Formula, Symmetry, Functional, Remark, Electronic DOS in a window of about ±0.2 eV centered on the Fermi energy [states/eV per atom], Near-EF spin polarization [%]
cubic CErRh₃, Pm-3m, r2SCAN, doubtful, 0.222, -38.16